First-principles data

Formula	Space group	System	Theory	Remark	Result
breaking of the Si-N bond of the SiN_x model cluster Si(NH₂)₂(OH)-NHSiH₃ by the H₃PO₄/H₃O⁺ pair in water	-	3 extra explicit H2O, [preassociated etchant] = 1 M, associative mechanism	LC-ωPBE-D3(BJ)/SMD//B3LYP-D4	this method missed its lab check	Gibbs energy of the third intermediate relative to the separated reactants (adduct, 25 °C) -84.4 kJ/mol; Gibbs energy of the product complex relative to the separated reactants (25 °C) -145.8 kJ/mol
Si–N bond scission by aqueous HF/H₃PO₄ in the SiN_x model cluster Si(OH)₃-N(SiH₃)₂	-	3 extra explicit H2O, [preassociated etchant] = 1 M, associative mechanism	ωB97M-V/SMD//B3LYP-D4	this method missed its lab check; ωB97M-V's Si-N barriers are far below those from measured etch rates	Gibbs energy barrier at 25 °C (largest rise from the reactants or any minimum reached first) 58.1 kJ/mol; log10 of the Eyring rate per bond in s⁻¹ (25 °C, 1 mol/L of preassociated etchant) 2.6
hydroxylated low-cristobalite SiO₂(101) with 4.9 non-geminal silanols per nm²	-	etch step (*O)2(*S)SiF + HF(g) + H2O(g) → (*O)(*S)SiF2 + *OH + H2O(g) (HF breaking the Si-O back bond, with H2O as the proton's relay; S in place of one of the site's O neighbours), 1.63 nm² supercell	ωB97M-V//r2SCAN+rVV10 with a CCSD(T) cluster correction	r2SCAN+rVV10 missed its lab check on barriers	activation barrier (from the adsorbed state) 1.28 eV; transition-state energy (relative to the separated reactants) 0.22 eV; reverse barrier (from the adsorbed products) 0.42 eV
charge-compensated Gd/Ti co-doped polar orthorhombic HfO₂ (Pca2_1) with Gd on 12.5% and Ti on 6.25% of cation sites and vacancies on 3.12% of O sites	-	unstressed, a single quasi-random Hf₂₆Gd₄Ti₂O₆₂ supercell, uniform P reversal in which polar and spacer layers trade places	DFT-r2SCAN	the same calculation in r2SCAN+rVV10 missed its lab check; the polar phase is strongly distorted; real films switch at far lower fields	intrinsic coercive field from the path's steepest slope (forward) 15.1 MV/cm; intrinsic coercive field from the path's steepest slope (backward) 3.7 MV/cm
α-Al2O3	R-3c	Ge on Al's site, charge 0, spin 1/2, about C3 symmetry, nucleus: Al with 6 O at 1.86 to 1.97 Å, 2.75 Å from the atom with the most spin	DD-PBE0 on HSE06 geometries	this charge is never the stable one; the isotropic part lacks core polarization	isotropic ²⁷Al hyperfine coupling a -2.93 MHz; axial ²⁷Al hyperfine coupling b (A∥ = a + 2b) 0.59 MHz
wurtzite BeO	P63mc	Sb on Be's site, charge +1, no free-carrier scattering, 1e20 defects/cm³, 300 K, relaxation-time approximation	PBEsol (partly with r2SCAN force constants) + T-matrix and Boltzmann transport	the same calculation in r2SCAN missed its lab check on dopants that give free carriers; the defect's scattering is probably a little low	phonon frequency (below which 50% of the heat is carried) 10 THz; phonon mean free path (below which 50% of the heat is carried) 30 nm
clean (101̄0)-oriented AlN surface	-	surface Al atom (bonded to 3 N, and to O of the adsorbate; 0.1 Å above the adsorbate-free surface's top heavy atom) beside intact adsorbed CO2, coverage 1.08 × 10¹⁴ cm⁻²	r2SCAN on r2SCAN+rVV10 geometries	-	Bader charge of Al (ground state) 2.41 e; Bader charge of Al (with the core hole, counting its charge) 2.67 e
an isolated pair of neutral S and Mo atoms	-	lowest electronic state found, classical scattering by the repulsive part of the potential, S striking Mo at rest, by laboratory energy	scalar-relativistic r2SCAN	not checked against measurements	nuclear stopping cross section (at 133 eV) 192 eV Å²; nuclear stopping cross section (at 400 eV) 354 eV Å²; nuclear stopping cross section (at 1334 eV) 592 eV Å²; nuclear stopping cross section (at 4002 eV) 854 eV Å²
amorphous InGaZnO4 of low density (5.53 g/cm³)	-	O atom (bonded to 2 Ga and 1 Zn; 3.31 Å from the defect) at interstitial H (charge -1; as H on metal; nearest metals In at 1.9 Å, In at 2.0 Å, Zn at 2.2 Å, Ga at 3.2 Å and Zn at 3.3 Å)	DFT-r2SCAN	not checked against measurements; a learned potential made the glass; usually not the lowest form at this charge; without the cell's charged background, about 0.2 eV higher per unit of positive charge; with the core hole its sign may differ	initial-state O 1s binding-energy shift (relative to its element's mean in the defect-free film) 0.46 eV; initial-state O 1s binding-energy shift (relative to the same atom without the defect) 0.06 eV
reaction Ru(CH2CHCHCH2)(PhEt)* → Ru(CH2CHCCH2)(PhEt)* + H* on Ru(10-15)	-	PhEt: ethylbenzene	optB88-vdW//rev-vdW-DF2	this method puts whole depositions too far uphill	reaction energy (each species adsorbed separately) -1.26 eV
gaseous SiHF3	-	name: trifluorosilane	binary-encounter-Bethe (BEB) theory on Hartree-Fock orbitals with an ωB97M-V threshold	not checked against measurements	electron energy at the peak of the ionization cross section 114 eV
Fd-3m Ge with [Sb_Ge] = 1.4×10²¹ cm⁻³ (3.12% of lattice sites)	-	periodic dopants in charge state q = 0, undoped lattice parameters from r2SCAN, w/o SOC, CB edge taken as Ec(L)	DFT-r2SCAN	not checked against measurements; the sampled k-points may miss some valleys	Fermi level above the conduction band edge (undoped host with as many electrons in jellium) 0.523 eV